DFT results

monoclinic ZrO2 (P21/c), Ca on Zr's site next to Si on Zr's site, charge -1, spin 1/2, about C1 symmetry, nucleus: Zr with 7 O at 2.07 to 2.28 Å, 2.18 Å from the atom with the most spin / r²SCAN on HSE06 geometries (remark: this charge is never the stable one; the isotropic part is numerically unsure by about 3 MHz; the isotropic part lacks core polarization; in a test radical the isotropic part was over 25% off the all-electron value) / isotropic ⁹¹Zr hyperfine coupling a: 4.70 MHz